Calculated properties

According to DFT (PBE), GeSi3C4 (space group Cm, no. 8) has a shortest distance from C to its first shell of neighbours of 1.522 Å and a longest distance from C to its first shell of neighbours of 1.925 Å.

At the DFT (r2SCAN) level, Hf3CN2 (space group P21/m, no. 11) shows a shortest distance from C to its first shell of neighbours of 2.238 Å and a longest distance from C to its first shell of neighbours of 2.277 Å.

At the DFT (LDA) level, Si2CO6 (space group C2, no. 5) shows a shortest distance from C to its first shell of neighbours of 1.377 Å and a longest distance from C to its first shell of neighbours of 1.381 Å.

At the DFT (r2SCAN) level, SnSi3C2Ge2 (space group Pm, no. 6) shows a shortest distance from C to its first shell of neighbours of 1.863 Å and a longest distance from C to its first shell of neighbours of 1.963 Å.

At the DFT (PBE) level, Al8C3Si3 (space group Cm, no. 8) shows a shortest distance from C to its first shell of neighbours of 1.964 Å and a longest distance from C to its first shell of neighbours of 2.177 Å.

At the DFT (PBEsol) level, W2VCN2 (space group Cm, no. 8) shows a shortest distance from C to its first shell of neighbours of 2.128 Å and a longest distance from C to its first shell of neighbours of 2.165 Å.

According to DFT (PBEsol), GeSi5C5Sn (space group Cm, no. 8) has a shortest distance from C to its first shell of neighbours of 1.881 Å and a longest distance from C to its first shell of neighbours of 2.215 Å.

At the DFT (PBEsol) level, TaWTi6C8 (space group P2/m) shows a shortest distance from C to its first shell of neighbours of 2.141 Å and a longest distance from C to its first shell of neighbours of 2.186 Å.

According to DFT (PBEsol), Hf3ZrCN3 (space group Pm) has a shortest distance from C to its first shell of neighbours of 2.250 Å and a longest distance from C to its first shell of neighbours of 2.271 Å.

At the DFT (PBE) level, Ni2TeCS2 (space group P21, no. 4) shows a shortest distance from C to its first shell of neighbours of 1.710 Å and a longest distance from C to its first shell of neighbours of 2.088 Å.

According to DFT (PBE), Nb2TaCN2 (space group C2/m, no. 12) has a shortest distance from C to its first shell of neighbours of 2.188 Å and a longest distance from C to its first shell of neighbours of 2.205 Å.

According to DFT (r2SCAN), Ta5NbC3 (tantalum niobium carbide) (space group Cm, no. 8) has a shortest distance from C to its first shell of neighbours of 2.184 Å and a longest distance from C to its first shell of neighbours of 2.201 Å.

According to DFT (PBE), Ti4Mo4C5 (titanium molybdenum carbide) (space group Cm, no. 8) has a shortest distance from C to its first shell of neighbours of 2.076 Å and a longest distance from C to its first shell of neighbours of 2.172 Å.

According to DFT (PBE), InTi2CN2 (space group Cm, no. 8) has a shortest distance from C to its first shell of neighbours of 2.083 Å and a longest distance from C to its first shell of neighbours of 2.305 Å.

According to DFT (r2SCAN), GeC (space group Pm) has a shortest distance from C to its first shell of neighbours of 1.497 Å and a longest distance from C to its first shell of neighbours of 1.991 Å.

At the DFT (PBE) level, Si4CGe3 (space group Pm, no. 6) shows a shortest distance from C to its first shell of neighbours of 1.933 Å and a longest distance from C to its first shell of neighbours of 2.221 Å.

According to DFT (LDA), GeSi3C3Sn (space group Pm) has a shortest distance from C to its first shell of neighbours of 1.864 Å and a longest distance from C to its first shell of neighbours of 1.949 Å.

At the DFT (PBEsol) level, AlTi4SiC2 (space group Pm, no. 6) shows a shortest distance from C to its first shell of neighbours of 2.042 Å and a longest distance from C to its first shell of neighbours of 2.090 Å.

According to DFT (PBE), Zr6CN5 (space group C2/m) has a shortest distance from C to its first shell of neighbours of 2.285 Å and a longest distance from C to its first shell of neighbours of 2.308 Å.

At the DFT (PBEsol) level, ZrTa3WC5 (zirconium tantalum tungsten carbide) (space group Cm, no. 8) shows a shortest distance from C to its first shell of neighbours of 2.171 Å and a longest distance from C to its first shell of neighbours of 2.293 Å.

At the DFT (PBE) level, HfZr4C2N3 (space group Cm) shows a shortest distance from C to its first shell of neighbours of 2.281 Å and a longest distance from C to its first shell of neighbours of 2.324 Å.